Task: estimate the DFT-LDA result for a (11-20)-oriented VGe2Sb surface (#160) (thickness t = 5.5 Å).
Answer: surface formation energy 0.76 J m-2

Task: estimate the DFT (PBEsol) result for a (110)-oriented MnZn surface (#221) (thickness t = 6.2 Å).
Answer: magnetic moment per atom 1.67 Bohr magnetons per atom

Q: What does PBE0@PBE give for indium on the gallium site (next to 1 As and 3 P) in Ga2AlP2As (#156) (1 in every 8 substituted)?
A: The theoretical maximum gap around the Fermi energy is 2.804 eV and the theoretical energy of the lowest unoccupied state relative to the highest occupied state is 2.804 eV.

Task: estimate the DFT (PBE) result for hexagonal WC (#187).
Answer: unit cell dimension a 2.920 Å and c 2.846 Å
In experiments on it, a = 2.906, c = 2.836 Å (298 K, grains in Co-bonded hard alloy, nitrided, X-ray diffraction).

Q: What does PW91 give for a thin (110)-oriented layer of Mo (thickness t ≈ 9 Å)?
A: The N(E) within ~0.2 eV of EF is 0.974 states/eV per atom.

Q: What does DFT-LDA give for a thin (001)-oriented layer of NiB (approximately 9 Å thick, with C on the outermost B sites)?
A: The N(E) within ~0.2 eV of EF is 0.516 states/eV per atom.

Task: estimate the DFT (PBEsol) result for a (110)-oriented LaPtGe surface (#109) (thickness t = 7.6 Å).
Answer: N(E) within ~0.2 eV of EF 0.744 states/eV per atom

Q: What does DFT (PBEsol) give for a neutral Al vacancy in Sc2AlN3 (P-3m1) (24-atom cell) (remark: doubtful)?
A: The total magnetic moment per cell is 0.333 μ_B and the maximum spin magnetic moment on a single atom is 0.037 μ_B.